DFT results

formula  system  functional  remark  zirconium 3d5/2 core-electron binding energy shift (ΔCEBE) from the same level in the substrate [eV]  initial-state part of BE(Zr 3d5/2) − BE(substrate Zr 3d5/2) [eV]  Zr 3d5/2 XPS shift due to final-state effects, measured from the substrate's own peak [eV]
bare m-ZrO₂(1̄11) surface  surface Zr atom (bonded to 6 O, and to N of the adsorbate; 0.9 Å below the adsorbate-free surface's top heavy atom; one of 3 alike) beside the adsorbed product of the step Hf(NMe2)4 → Hf(NMe2)3* + NMe2*, coverage 0.75 per nm²  r2SCAN ΔSCF on r2SCAN+rVV10 geometries  its lab check passed, but had no case like this; the product may have lower forms; less sure for a transition metal in a compound  -0.14  -0.09  -0.05